Computed values

According to HSE06, a Si dangling bond (backed by three Si, a centre of the Pb family) with added H near the interface of SiO2 on Si0.75Ge0.25(110) strained to Si (0.8 Å into the Si0.75Ge0.25 from interface 2) (remark: one site in one model; a lower structure may be missing; this method missed its lab check) has a binding energy (positive if bound) relative to interstitial H 9.5 Å into the Si0.75Ge0.25 (Fermi level at the VBM of Si0.75Ge0.25) of 2.19 eV, a binding energy (positive if bound) relative to interstitial H 9.5 Å into the Si0.75Ge0.25 (Fermi level at mid-gap of Si0.75Ge0.25) of 2.63 eV and a binding energy (positive if bound) relative to interstitial H 9.5 Å into the Si0.75Ge0.25 (Fermi level at the CBM of Si0.75Ge0.25) of 2.20 eV.